{"compound": "CsHg(CO3)F", "space_group": "P-6", "method": "DFT (r2SCAN)", "density ρ [g/cm3]": 5.70, "energy relative to the most stable decomposition products [meV atom⁻¹]": -48, "energy of cohesion [eV per atom]": 4.20}
{"compound": "In₇Nb₃Pd₈", "space_group": "P4/mmm, no. 123", "method": "DFT (r2SCAN)", "net spin moment [Bohr magnetons per atom]": 0.00}
{"compound": "LiN₂NiSr₂", "space_group": "Pmmm, no. 47", "method": "DFT (r2SCAN)", "density ρ [g/cm3]": 4.28}
{"compound": "Sn₄Zr₅", "space_group": "P6₃/mcm, no. 193", "method": "a learned potential, quasi-harmonic to first order, on a structure that the potential relaxed and DFT didn't", "thermal expansion coefficient along the c axis at 300 K from a machine-learned potential [ppm/K]": 10.2}
{"compound": "NbPdAu2", "space_group": "Pmmn", "method": "DFT (r2SCAN)", "net spin moment [Bohr magnetons per atom]": 0.00}
{"compound": "Al₂LaRh₃", "space_group": "P6/mmm, no. 191", "method": "DFT (PBE)", "calculated energy band gap [eV]": 0.00}
{"compound": "As₂Cu₂KSm", "space_group": "P3̄m1, no. 164", "system": "temperature: 300", "method": "Boltzmann equation in PET-OMat, on a structure that the potential relaxed and DFT didn't", "orientationally averaged κph at T = 300 K from the BTE with MLIP force constants [W m⁻¹ K⁻¹]": 3.46, "largest principal value of the lattice thermal conductivity tensor at 300 K (machine learning interatomic potential, phonon BTE) [W m⁻¹ K⁻¹]": 4.71, "lattice thermal conductivity along the least conductive direction at 300 K (BTE, machine-learned potential) [W m⁻¹ K⁻¹]": 0.96, "κph anisotropy ratio (max/min, 300 K, MLFF + BTE)": 4.89, "isotopically pure mean κL at 300 K (MLIP, BTE) [W m⁻¹ K⁻¹]": 3.51, "mode-averaged relative phonon linewidth ⟨Γ/ω⟩ (MLFF + BTE, 300 K) [%]": 1.8}
{"compound": "Na2Pb2O3", "space_group": "R3c", "method": "DFT (r2SCAN)", "formation enthalpy [eV per atom]": -1.32}